First-principles data

| compound | symmetry | case | theory | remark | result |
|---|---|---|---|---|---|
| ZnSr2O2Br2 | C2/m | (100) biaxial strain, ε = -1% | r2SCAN meta-GGA | - | computed smallest direct gap 4.462 eV |
| aluminium niobate | P21/c | at the lattice parameters of ScNbO4 | AM05 | - | computed smallest direct gap 1.665 eV |
| Bi2O2Se | I4/mmm | +1% biaxial strain in the (100) plane | HISS | - | computed smallest direct gap 2.455 eV; energy relative to the unstrained cell 1.802 meV/atom; mean in-plane stress, positive in tension 1.577 GPa |
| InScY2N4 | P4/mmm | - | M06-2X | doubtful | computed smallest direct gap 4.162 eV |
| LuWN3 | P21/m | - | B3PW91 | - | computed smallest direct gap 2.515 eV |
| MgGe2Zn4O7 | R3m | - | HSE03 | - | computed smallest direct gap 1.219 eV |
| tetragonal LaVO4 | I41/amd | at 3 GPa | HSE06 hybrid DFT | - | computed smallest direct gap 4.705 eV |
| Sr4SbTe2Cl | I4/mmm | - | DFT-LDA | - | computed smallest direct gap 0.777 eV |
| AgScTe2 | R3m | - | HSE06 hybrid DFT | - | computed smallest direct gap 1.884 eV |
| SnMgPb2Te4 | R3m | (11-20) biaxial strain, ε = +1% | HSE06 hybrid DFT | - | computed smallest direct gap 1.005 eV; energy relative to the unstrained cell 1.297 meV/atom; mean in-plane stress, positive in tension 0.565 GPa |
| PbCs2Cl2At2 | I4/mmm | uniaxially strained by -2% along [110] | B3LYP | - | computed smallest direct gap 3.449 eV |
| AuKRbAs | P21/m | at the lattice parameters of RbKAgAs | DD-PBE0 | - | computed smallest direct gap 1.779 eV |
| LiLaTiO4 | P4/nmm | - | CAM-B3LYP | - | computed smallest direct gap 7.310 eV |
| HfTeH2 | R3m | - | HSE06 hybrid DFT | - | computed smallest direct gap 1.332 eV |
| Ga3AlCaO7 | P1 | uniaxially strained by +2% along [010] | DD-RSH-CAM | - | computed smallest direct gap 6.962 eV |
| K2S2O5 | P21/m | - | HSE06 hybrid DFT | - | computed smallest direct gap 4.923 eV |